DFT results

Formula; Space group; System; Method; Remark; Result
calcium chromium oxide CaCrO₂; P4/mmm; -; LDA (VWN); not the ground state; "density of states within about 0.2 eV of the Fermi level 0.799 states/eV per atom; mean Fermi velocity 2.221 10⁵ m/s; spin polarisation near the Fermi level 49.34 %; largest spin moment on one atom 2.267 μB"
manganese iron cobalt carbide Mn₂FeCoC₄; I4̄; on the lattice of Mn2FeCoN4; BEEF-vdW; -; "density of states within about 0.2 eV of the Fermi level 0.391 states/eV per atom; spin polarisation near the Fermi level -92.69 %; largest spin moment on one atom 0.757 μB"
intermetallic Cu₅Al₃; P3m1; -; LDA; doubtful; density of states within about 0.2 eV of the Fermi level 0.330 states/eV per atom
intermetallic Ag₄Ir₅; I4/mmm; on the lattice of Ag4Cu5; r²SCAN; -; density of states within about 0.2 eV of the Fermi level 0.713 states/eV per atom
iron aluminum silicide Fe₂Al₂Si; P3̄m1; -; HSE06; -; "density of states within about 0.2 eV of the Fermi level 0.598 states/eV per atom; shear modulus (Hill average) 81.49 GPa; Young's modulus (Hill average) 212.4 GPa; elastic constant C11 297.9 GPa; elastic constant C12 164.4 GPa; elastic constant C13 94.44 GPa"
lanthanum silicide La₃Si₂; P4/mbm; on the lattice of Pu3Si2; LDA; -; density of states within about 0.2 eV of the Fermi level 1.054 states/eV per atom
Cu; Im-3m; -; optB88-vdW; -; "density of states within about 0.2 eV of the Fermi level 0.315 states/eV per atom; mean Fermi velocity 10.90 10⁵ m/s; elastic constant C11 127.5 GPa; elastic constant C12 140.6 GPa; elastic constant C44 90.38 GPa"
intermetallic CaScAl₆; P4/mmm; -1.5% biaxial strain in the (001) plane; r²SCAN; -; "density of states within about 0.2 eV of the Fermi level 0.321 states/eV per atom; energy relative to the unstrained cell 5.167 meV/atom; mean in-plane stress, positive in tension -2.978 GPa"
V5Mn4Cu; P4/mmm; at 6 GPa; GGA-PBEsol; -; density of states within about 0.2 eV of the Fermi level 0.559 states/eV per atom
lead silver aluminum selenide PbAg₂AlSe₄; I222; -; GGA-PBEsol; -; density of states within about 0.2 eV of the Fermi level 0.289 states/eV per atom
cobalt aluminum silicide Co₄Al₃Si; R3; +3.6% shear strain between [1-100] and [0001]; r²SCAN; -; "density of states within about 0.2 eV of the Fermi level 0.751 states/eV per atom; energy relative to the unstrained cell 4.932 meV/atom; shear stress 3.787 GPa"
Sc3SiS2; Immm; +1% biaxial strain in the (001) plane; r²SCAN; -; "density of states within about 0.2 eV of the Fermi level 0.297 states/eV per atom; energy relative to the unstrained cell 2.298 meV/atom; mean in-plane stress, positive in tension 1.928 GPa"